the (110) tetragonal AgYSe2 surface (space group P-42_1m, tetragonal) (a half layer of Ag termination above Se, from the bulk band edges) was studied in r²SCAN, where its ionization energy equals 5.60 eV.

tetragonal NdCeO2Br2 (space group P4mm, tetragonal) was studied in r²SCAN+rVV10, where its magnetic moment at the cerium sites with the 4f moments of neodymium omitted equals 0.93 Bohr magnetons.

The Co–Hf exchange defect in B2 CoHf (charge: 0) was studied in r²SCAN, where its formation energy of a pair of neighbouring anti-site defects equals 3.63 eV.

Interstitial O (O_i) in Ga5Lu3O12 garnet (growth conditions most conducive to defect formation) was studied in r²SCAN with HSE06 band edges, where its E_form (EF at midgap) equals 3.23 eV.

Mg on Y's site in Y6WO12 (space group R-3) was studied in r²SCAN with HSE06 band edges (remark: further charges may be stable), where its (+/-) transition level above the valence band equals 1.16 eV and its (+/-) transition level below the conduction band equals 3.38 eV.

the (011) orthorhombic Sc5AsS4 surface (space group Immm, orthorhombic) (a half layer of Sc termination above S, Sc, S, Sc and As) was studied in r²SCAN, where its displacement of surface scandium atoms away from the middle of the slab equals -0.23 Å.

F incorporated on the O sublattice (FO) in monoclinic ZrCa3Si2O9 (space group P2_1/c, monoclinic) (on the 4e position, fractional coordinates 0.34, 0.61, 0.02) was studied in r²SCAN with HSE06 band edges, where its PL FWHM (300 K, hole capture, initial charge 0) equals 0.74 eV.

Within r²SCAN, a dilute Pd impurity in monoclinic Sn4Ni3 (space group C2/m, monoclinic) (remark: it replaces Ni) is found to have an E_sol at the solubility limit of 0.06 eV and a volume change of 7.1 Å³ per solute atom.